{"compound": "CoNiGeSi", "space_group": "P4mm", "method": "GGA-PBEsol", "⟨v_F⟩ [10⁵ m/s]": 3.425}
{"compound": "Au3Cu", "space_group": "Pm-3m", "method": "r²SCAN+D4", "⟨v_F⟩ [10⁵ m/s]": 8.925}
{"compound": "B2 cobalt aluminide", "space_group": "Pm-3m, No. 221", "method": "RPBE", "remark": "doubtful", "⟨v_F⟩ [10⁵ m/s]": 2.764}
{"compound": "AuNiPdGe", "space_group": "P3m1, No. 156", "method": "LAK", "remark": "doubtful", "⟨v_F⟩ [10⁵ m/s]": 4.222}
{"compound": "ScPtSn2", "space_group": "P4/mmm, No. 123", "method": "WC", "remark": "doubtful", "⟨v_F⟩ [10⁵ m/s]": 6.057}
{"compound": "HfZrN2", "space_group": "P-6m2, No. 187", "method": "GGA-PBE", "remark": "doubtful", "⟨v_F⟩ [10⁵ m/s]": 4.727}
{"compound": "delta-TiH2", "space_group": "Fm-3m", "method": "GGA-PBE", "⟨v_F⟩ [10⁵ m/s]": 1.896}
{"compound": "SiGe", "space_group": "P63/mmc", "method": "r²SCAN", "⟨v_F⟩ [10⁵ m/s]": 12.14}